Calculated properties

r²SCAN+rVV10 predicts that Bi2 S6 Tl3 Y1 in C2/m has a C11 of 91.4 GPa, a C12 of 27.7 GPa, a C13 of 35.5 GPa, a C22 of 91.4 GPa, a C23 of 35.4 GPa and a C33 of 73.8 GPa.

r²SCAN+rVV10 gives Sb1 Sc4 Sn1 Te2 in P2/m (remark: metallic, and in good metals electrons carry most of the heat) a B/G of 1.65, a compressional wave velocity of 4.70 km/s, a shear sound velocity of 2.72 km/s, a vm of 3.02 km/s, a Debye temp. of 306 K and a minimum lattice thermal conductivity of 0.65 W/(m·K).

r2SCAN gives SrMg3SiN4 in I41/a a modulus of elasticity in shear of 81.2 GPa, an elastic modulus (E) of 201 GPa, a Poisson ratio of 0.24, a crystallographic density Dx of 3.62 g/cm^3, a bulk modulus under hydrostatic loading of 129 GPa and a universal elastic anisotropy (AU) of 0.09.

r²SCAN+rVV10 gives Cl6 Np1 Rb2 in Fm-3m a ΔHf of -2.33 eV atom⁻¹.